Calculated properties

strained cells' levels (r2SCAN, without spin-orbit coupling) predicts that RbCu₂TaTe₄ (Ama2) (temperature: 300, bands: hse06, carriers: electrons, doping: 19) has an electrons' deformation potential of 0.9 eV.
strained cells' levels (r2SCAN, without spin-orbit coupling) predicts that Sn3TeSe2 (Pnma) (temperature: 600, bands: hse06, carriers: electrons, doping: 19) has an electrons' deformation potential of 3.1 eV.
strained cells' levels (r2SCAN, without spin-orbit coupling) gives Li₃PbBi₃Te₇ (R3) (temperature: 600, bands: hse06, carriers: electrons, doping: 19) an electrons' deformation potential of 1.1 eV.
strained cells' levels (r2SCAN, without spin-orbit coupling) predicts that InSbSe₃ (C2/m) (temperature: 600, bands: hse06, carriers: electrons, doping: 19) has an electrons' deformation potential of 1.5 eV.